HSE06 hybrid DFT predicts that monoclinic Sn2Ge2S2TeSe in Pm has a computed direct gap Eg,dir of 1.466 eV.
HSE06 hybrid DFT predicts that tetragonal LaY4Cu in P4/mmm (constrained to the LaY4Ag lattice) has a computed VBM–CBM gap of 0.0 eV.
PBEsol on HSE06 bands with spin–orbit coupling predicts that rhombohedral AlBP2 in R3m (under 1.5 GPa pressure) (remark: doubtful) has a directionally averaged electron mobility at 300 K of 548.4 cm2/V·s, a basal-plane component of the electron mobility tensor at 300 K of 476.9 cm2/V·s, an electron mobility along the c axis at 300 K of 691.5 cm2/V·s, a μh (300 K, directional average) of 320.1 cm2/V·s, a hole mobility within the (001) plane at 300 K of 429.5 cm2/V·s and a μh,c (300 K) of 101.4 cm2/V·s.
r2SCAN meta-GGA predicts that monoclinic Mg4InGaBi2N8 in Pm has a ⟨dNN⟩ (Bi site, 4-fold coordination) of 2.128 Å.
r2SCAN meta-GGA gives orthorhombic Rb2K2SeS in Pmn2_1 a cell volume per atom of 34 Å³/atom.
HSEsol gives YPt3P in P4mm (-2% biaxial strain in the (001) plane) a lowest zone-center optical phonon frequency (negative if imaginary) of 85.69 cm-1.
r2SCAN meta-GGA predicts that tetragonal Sr2SeH2 in I4/mmm has a directional harmonic mean hole mass ⟨1/mh*⟩⁻¹ of 0.931 m_0.
r2SCAN meta-GGA predicts that rhombohedral ordered Mg0.5Cd0.5S in R3m (-1.5% (0001) biaxial strain) has a computed direct gap Eg,dir of 2.416 eV.